First-principles data

reaction CH3OH* → CH3* + OH* on Mo(110) precovered with 1.1 PhMe per nm², surface cell area 1.75 nm²
functional: RPBE//rev-vdW-DF2
remark: any barrier to entering the layer is left out
apparent activation barrier, referenced to the gas-phase reactant: 0.82 eV

HCOOH* → CHOH* + O* on Ru(0001) precovered with 2.9 PF3/nm², surface cell area 1.02 nm²
functional: optB88-vdW//rev-vdW-DF2
remark: the same calculation in rev-vdW-DF2 missed its lab check on clean surfaces' barriers; any barrier to entering the layer is left out
apparent activation barrier, referenced to the gas-phase reactant: -0.19 eV

reaction Ir(EtCp)(chd)* → Ir(cyclo[C(CHCH3)CHCHCHCH])(chd)* + H* on Ir(111) precovered with 5.6 NH per nm², 1.61 nm² cell, chd: 1,3-cyclohexadiene
functional: rev-vdW-DF2
remark: this method missed its lab check on clean surfaces' barriers; the barrier may be too high, as the path starts above the reactants' lowest state; counts from the reactant's rearranged layer; the top may be too high, as its layer is in a higher form than the reactant's; the search may have missed a lower arrangement of the layer
apparent activation barrier, referenced to the gas-phase reactant: 0.60 eV

reaction Ru(Me-amd)2(CO)2* → Ru(CH3NC(CH3)NCH2)(Me-amd)(CO)2* + H* on Al-terminated RuAl(100) precovered with 1.9 Me-amd per nm², 1.61 nm² cell, Me-amd: N,N'-dimethylacetamidinate
functional: rev-vdW-DF2
remark: this method missed its lab check on clean surfaces' barriers; any barrier to entering the layer is left out
apparent activation barrier, referenced to the gas-phase reactant: -0.61 eV

dissociation of adsorbed NbI5 into NbI4* and I* on Si-terminated NbSi2(10-12) bearing 6.5 CH3 per nm², surface cell area 1.53 nm²
functional: RPBE//rev-vdW-DF2
remark: the barrier may be far too high, as the path may not begin at the reactant's lowest pose; the surface itself rearranges; the layer rearranges into a higher form than its reference, and a lower one may exist; may include a further rebuilding of the surface
apparent activation barrier, referenced to the gas-phase reactant: 4.24 eV

CH3CH2I* → C2H5* + I* on Rh(111) precovered with 3.0 PF3/nm², surface cell area 1.01 nm²
functional: RPBE//rev-vdW-DF2
remark: any barrier to entering the layer is left out
apparent activation barrier, referenced to the gas-phase reactant: 0.70 eV

reaction I2* → 2 I* on Si-terminated MnP-type RhSi(011) (axes b < a < c) precovered with 17.7 F per nm², surface cell area 1.58 nm²
functional: RPBE//rev-vdW-DF2
remark: the surface itself rearranges; the layer rearranges into a lower form than its reference; may include a further rebuilding of the surface; only an estimate, as no saddle converged
apparent activation barrier, referenced to the gas-phase reactant: 5.26 eV

reaction WOCl4* → WCl4* + O* on Si-terminated tetragonal WSi2(112) precovered with 3.2 N(CH3)2 per nm², surface cell area 1.24 nm²
functional: optB88-vdW//rev-vdW-DF2
remark: the same calculation in rev-vdW-DF2 missed its lab check on clean surfaces' barriers; the barrier may be far too high, as the path may not begin at the reactant's lowest pose; the surface itself rearranges; the path may rise further; any barrier to entering the layer is left out; only an estimate, as no saddle converged
apparent activation barrier, referenced to the gas-phase reactant: -0.96 eV

SiH4* → SiH3* + H* step on Co/Si-terminated CoSi(100) carrying 2.6 preadsorbed acetylacetonate (acac) ligands per nm², 1.56 nm² cell, acac: acetylacetonate
functional: RPBE//rev-vdW-DF2
remark: the barrier may be too high, as the path starts above the reactants' lowest state; any barrier to entering the layer is left out
apparent activation barrier, referenced to the gas-phase reactant: 0.29 eV

the reaction Ti(CH3)2Cp2* → Ti(CH3)2(Cp)* + (Cp)* on Si-terminated C54-TiSi2(111) precovered with 13.2 H per nm², 1.82 nm² cell
functional: r2SCAN+rVV10//rev-vdW-DF2
remark: the same calculation in rev-vdW-DF2 missed its lab check on clean surfaces' barriers; the layer has a lower arrangement that the search missed; the surface itself rearranges; counts from the reactant's rearranged layer; the top may be too high, as its layer is in a higher form than the reactant's; the search may have missed a lower arrangement of the layer; may include a further rebuilding of the surface; a lower path may have been missed
apparent activation barrier, referenced to the gas-phase reactant: 1.26 eV

the reaction SiH3N(CH3)2* → N(CH3)2* + SiH3* on Si-terminated TaSi2(10-12) precovered with 17.7 Ta per nm², 1.53 nm² cell
functional: RPBE//rev-vdW-DF2
remark: the layer has a lower arrangement that the search missed; further bonds break past the saddle
apparent activation barrier, referenced to the gas-phase reactant: -2.45 eV

decomposition of adsorbed Si2Cl6 to adsorbed SiCl2SiCl3 and adsorbed Cl on silicon-terminated tetragonal MoSi2(112) with 16.9 extra silicon atoms preadsorbed per square nanometer, surface cell area 1.24 nm²
functional: RPBE//rev-vdW-DF2
remark: the layer has a lower arrangement that the search missed; the surface itself rearranges; counts from the reactant's rearranged layer; DFT didn't follow the whole path
apparent activation barrier, referenced to the gas-phase reactant: 1.25 eV

reaction Ni(iPr-amd)2* → Ni(CH3CH(CH2)NC(CH3)NCH(CH3)CH3)(iPr-amd)* + H* on Al/Ni-terminated NiAl(110) precovered with 8.5 H per nm², 1.64 nm² cell, iPr-amd: N,N'-diisopropylacetamidinate
functional: r2SCAN+rVV10//rev-vdW-DF2
remark: the same calculation in rev-vdW-DF2 missed its lab check on clean surfaces' barriers; the barrier may be too low, as DFT didn't follow the whole path; any barrier to entering the layer is left out
apparent activation barrier, referenced to the gas-phase reactant: -0.46 eV

reaction Al(EtCp)I2* → Al(EtCp)I* + I* on Al-terminated Ni2Al3(10-11)
functional: r2SCAN+rVV10//rev-vdW-DF2
remark: the same calculation in rev-vdW-DF2 missed its lab check
apparent activation barrier, referenced to the gas-phase reactant: -2.80 eV

Cu(hfac)(cod)(ads) → Cu(cyclo[CCH2CH2CHCHCH2CH2CH])(hfac)(ads) + H(ads) on Al-terminated θ-CuAl2(001) bearing 1.6 CH3CH(CH2)CH3 per square nanometre, 1.83 nm² cell, cod: 1,5-cyclooctadiene, hfac: hexafluoroacetylacetonate
functional: RPBE//rev-vdW-DF2
remark: the layer has a lower arrangement that the search missed; the barrier may be too high, as the path starts above the reactants' lowest state; the barrier may be too low, as DFT didn't follow the whole path
apparent activation barrier, referenced to the gas-phase reactant: 0.59 eV

reaction TiCpCl3* → TiCpCl2* + Cl* on Al-terminated γ-TiAl(110) precovered with 17.5 Al per nm², surface cell area 1.37 nm²
functional: rev-vdW-DF2
remark: this method missed its lab check on clean surfaces' barriers
apparent activation barrier, referenced to the gas-phase reactant: -1.17 eV